When AlCo₂Ge₂(0001) surface [P3̄m1, no. 164] (9.4 Å slab) is calculated with r2SCAN meta-GGA, the surface energy γ is 1.08 J m⁻².
When Al₄PtRu₃ [R3̄m, no. 166] is calculated with GGA-PBEsol, the minimum optical phonon frequency ω_min at the Γ point (imaginary modes negative) is 129.8 cm-1.
When the point defect Cu_{Pd} (site 2 of 3) in GaPd₄Sn₃Y₂ [C222, no. 21] (1-in-12 replacement) is calculated with r2SCAN meta-GGA, the a is 6.186 Å, the cell parameter along the b axis is 6.162 Å, the unit-cell parameter c is 10.85 Å, the average distance from the dopant site to its 4 nearest neighbors is 2.584 Å and the ΔV_atom/V_atom is -0.412 %.
When B₃C₃Si₄Ti₁₀ [P2/m, no. 10] is calculated with HSE06 hybrid DFT (remark: doubtful: it includes the strain energy of another functional's geometry), the enthalpy of mixing ΔH_mix from the R3̄m end members Ti₅C₃Si₂ and Ti₅B₃Si₂ is -17.84 meV atom⁻¹.
When In₆S₂Se₃Te [Cm, no. 8] is calculated with DFT-LDA, the calculated smallest direct gap is 0.290 eV.
We ran vdW-DF3-opt2 on CsK₂Na₄RbSe₄ [I4mm, no. 107] and found that its E_f is -1.14 eV/atom.
When AuCu₄Pt₄ [Imm2, no. 44] is calculated with r2SCAN meta-GGA, the crystal density is 16.17 g/cm³, the average nearest-neighbor distance ⟨dNN⟩ is 2.622 Å, the a is 2.746 Å, the cell parameter along the b axis is 11.26 Å, the unit-cell parameter c is 8.181 Å and the average nearest-neighbor distance around Pt (CN = 12) is 2.715 Å.
We ran rSCAN on Al₂In₄N₄PSb [Cm, no. 8] and found that its electronic density of states near the Fermi level (within about 0.4 eV) is 0.046 states/eV per atom.
When CuGaSe₃Zn(0 1 0) surface [Cm, no. 8] (7.9 Å slab) is calculated with GGA-PBEsol, the surface energy γ is 0.39 J m⁻².
We ran MS-B86bl on the point defect Hf_{Sc} (site 2 of 3) in LaSc₃Zn₄ [P4/mmm, no. 123] (1-in-12 replacement) (remark: doubtful: it includes the strain energy of another functional's geometry) and found that its energy of substitution is 0.81 eV.
When a slab model of the (110) surface of iron monosilicide (thickness ≈ 14 Å, Mn substituted for the outermost Fe) is calculated with TASK, the electronic density of states near the Fermi level (within about 0.2 eV) is 0.143 states/eV per atom, the spin polarization near EF is -18.88 % and the maximum site-projected spin moment is 3.010 μB.
When In substituting for Sr in SrSiO3 [Pm-3m] (1 in 8) is calculated with GGA-PBEsol, the total spin magnetic moment of the cell is 1 μB and the maximum site-projected spin moment is 0.434 μB.